crystal & symmetry & case & theory & V/N [Å³ per atom] \\
\hline
PdPtGeSi & Pm, no. 6 & at a pressure of 10 GPa & PBE & 15.1 \\
CdTi$_{4}$P$_{4}$S & I4/mmm, no. 139 & at a pressure of 16 GPa & MACE-MPA-0 (machine-learned potential) & 16.2 \\